First-principles data

Within r2SCAN ΔSCF on HSE06 geometries, a C atom (bonded to 1 P at 1.92 Å and 3 Si at 1.92 to 1.95 Å; bonded to the added P; 1.2 Å into the 4H-SiC from the interface at the Si face (0001) of 4H-SiC) at a Si dangling bond (backed by three C) with P in place of the Si (charge 0; 0.5 Å into the 4H-SiC from the interface at the Si face (0001) of 4H-SiC) in a stack of SiO2 on the polar faces of 4H-SiC (model 3) (remark: atoms' shifts narrowly missed their lab check; one small model of the interface) is found to have a C 1s binding energy shift with respect to the average in the interior of defect-free 4H-SiC of 0.72 eV.
the surface reaction NH3_ads → NH2_ads + H_ads on Mo(321) with 2.7 × 10¹⁴ cm⁻² of preadsorbed CH2CHCH2 (surface cell area 1.11 nm²) was studied in harmonic transition-state theory on rev-vdW-DF2 (remark: this method missed its lab check on clean surfaces' barriers; any barrier to entering the layer is left out), where its log10 of the reactive sticking probability at 300 °C, assuming no blocking by the layer equals -0.5.
Within r²SCAN, Zn hopping between interstitial positions in Mo3Si in No. 223 (remark: not checked against measurements) is found to have an Em (3D) of 1.07 eV and a solution energy at the highest saddle point, relative to bulk Zn of 7.14 eV.
Within r2SCAN+rVV10, an antipolar Pbca Hf0.5Zr0.5O2 (201) slab in vacuum (8 cation layers) (indexed with a = 10.0 Å, b = 5.2 Å, c = 5.1 Å, alternating Hf/Zr layers, coverage of 3 H2O per 75 Å² surface cell on each side) (remark: not checked against measurements; sensitive to the arrangement of H) is found to have an average net cation charge from Bader analysis in cation layer 1, counted from the termination with the higher vacuum level of 2.64 e, an average net cation charge from Bader analysis in cation layer 2, counted from the termination with the higher vacuum level of 2.67 e, an average net cation charge from Bader analysis in cation layer 3, counted from the termination with the higher vacuum level of 2.67 e, an average net cation charge from Bader analysis in cation layer 4, counted from the termination with the higher vacuum level of 2.67 e, an average net cation charge from Bader analysis in cation layer 5, counted from the termination with the higher vacuum level of 2.67 e and an average net cation charge from Bader analysis in cation layer 6, counted from the termination with the higher vacuum level of 2.67 e.
The band of the bend of CH bonded to two C and Hf (mixed with the C-C stretch of CH bonded to two C and Hf; the highest in wavenumber of 7 such; 2 modes per cell) at the reacting site after the step O-H* + Hf(MeCp)2Me(OMe) → O-Hf(MeCp)Me(OMe)* + MeCpH on (101) surface of α-cristobalite SiO2 with 4.9 Q³ silanols/nm² (cell area 1.6 nm²) was studied in PBEsol (remark: not checked against measurements; the product may have lower forms), where its infrared intensity I⊥ (per cell, field perpendicular to the surface plane) equals 0.6 km/mol.
Within HSE06 (relaxed in HSE06), substitutional F at the O site in amorphous Ga2O3 (site: O, original bonds: O–Ga 1.82 Å, O–Ga 1.84 Å, O–Ga 1.89 Å) (remark: a learned potential made the glass; not checked against measurements; one site in one model) is found to have a Fermi level, counted upwards from the conduction band minimum, at which the ion takes two electrons and parts into a neutral O vacancy and a distant ion (charge +1) of -0.18 eV.
Ga migration by the interstitial mechanism in V2AlC in P63/mmc was studied in r²SCAN, where its local magnetic moment on Ga in the most stable configuration equals 0 μB, its ΔV_rel (ground state) equals 14.9 Å³, its shortest Ga–Al interatomic distance in the most stable configuration equals 2.23 angstrom and its shortest Ga–V interatomic distance in the most stable configuration equals 2.68 angstrom.
An O atom (bonded to 4 In; 3.46 Å from the defect) at interstitial H (charge +1; as a hydroxyl; nearest metals In at 2.6 Å, In at 2.6 Å, In at 2.7 Å, Zn at 2.8 Å and Zn at 2.9 Å) in amorphous In-Zn mixed oxide with a molar In-to-Zn ratio of 2:1 was studied in r²SCAN (remark: such values missed their lab check; a learned potential made the glass), where its ¹⁷O QCC (C_Q) equals 3.45 MHz and its ηQ equals 0.49.
Within r2SCAN on HSE06 geometries, an O vacancy defect paired with Mg substituting for Zr in baddeleyite (ZrO2) (charge -1, spin 1/2, on the O site with 3 Zr at a mean 2.09 Å, about C1 symmetry, nucleus: O with 4 Zr at 2.12 to 2.27 Å, 4.95 Å from the atom with the most spin) (remark: in a test radical the isotropic part was over 25% off the all-electron value) is found to have an isotropic part of the ¹⁷O hyperfine tensor of -7.36 MHz and a ¹⁷O dipolar hyperfine coupling T (A∥ = a_iso + 2T) of -1.22 MHz.
A gain peak (mostly the symmetric B-H stretch of BH2 bonded to two Ge) in the infrared difference spectrum (after less before, reacting groups only, field normal to the surface, 20 cm-1 line width) of the step B2H6(g) → BH3* + BH3(g) (at the two atoms of one dimer (bare Ge and bare Ge)) on otherwise H-covered Ge(001)-2×1 (2.6 nm² cell) was studied in r2SCAN+rVV10 (remark: not checked against measurements; the product may have lower forms), where its IR intensity gain per cell, expressed as a single line of equal peak height equals 25 km/mol.
near-interfacial O_i defect in an a-HfO2/a-InGa3Zn2O8 stack (located 0.1 Å inside the amorphous HfO2 layer from interface 2, coordinated by 1 In + 2 O at charge +2 and by 2 Ga + 1 In + 1 Zn at charge -2) was studied in r²SCAN (remark: one site in one model; shallow levels aren't counted; the defect moves or rebonds away from this site; its depth differs with its charge), where its equilibrium trap charge state with EF at Ev of a-InGa3Zn2O8 equals 1 e and its stable charge state at the CBM of amorphous InGa3Zn2O8 equals -2 e.
Within HSE06 on r2SCAN geometries, an O atom (bonded to 2 In and 1 Ga; 3.38 Å from the defect) at interstitial H (charge -1; as H on metal; nearest metals In at 1.8 Å, In at 2.8 Å, Zn at 2.9 Å, Ga at 3.2 Å and In at 3.2 Å) in amorphous In-Ga-Zn oxide (In:Ga:Zn = 10:1:1) (remark: such values missed their lab check; a learned potential made the glass; usually not the lowest form at this charge; includes a lasting rearrangement of the glass) is found to have a ¹⁷O QCC (C_Q) of 5.11 MHz.
Within r2SCAN on HSE06 geometries, N substituting for O paired with Ba substituting for Hf in monoclinic HfO2 (charge +2, spin 1/2, on the O site with 3 Hf at a mean 2.08 Å, about C1 symmetry, nucleus: Hf with 7 O at 2.06 to 2.23 Å and 1 N at 2.67 Å, 2.67 Å from the atom with the most spin) (remark: the isotropic part lacks core polarization) is found to have an A_iso(¹⁷⁷Hf) of 10.5 MHz and a ¹⁷⁷Hf dipolar HFC A_dip (A∥ = A_iso + 2A_dip) of 2.10 MHz.
the reaction of SiBr4 with HN(CH3)2 to form SiBr3N(CH3)2 and HBr in the gas phase was studied in r2SCAN-D4//ωB97X-D3(BJ) (remark: the same calculation in ωB97M-V missed its lab check on activation energies), where its enthalpy of the singlet transition state relative to the separated reactants at 298 K equals 12.8 kJ mol⁻¹.
hydrogen interstitial (H_i) in amorphous In-Sc oxide with In:Sc = 5:1 was studied in HISS (remark: a learned potential made the glass; not checked against measurements; in r2SCAN it would probably ionise first at some sites), where its standard deviation of the minimum single-jump activation energy across sites (H hopping among metals, charge -1) equals 0.36 eV.
Within HISS + one-dimensional multiphonon theory with HSE06 coupling, N on O's site next to a vacancy of O in bixbyite In2O3 in Ia-3 (net spin 1 μB at charge +2 and 0 μB at charge +1, in a metastable form at charge +2) (remark: one charge is never the lowest (negative U); other routes probably dominate; such values missed their lab check badly, and real capture can be far faster) is found to have a direct non-radiative multiphonon capture cross-section for electrons at 300 K, defect initially in charge state +2 of 2e-16 cm².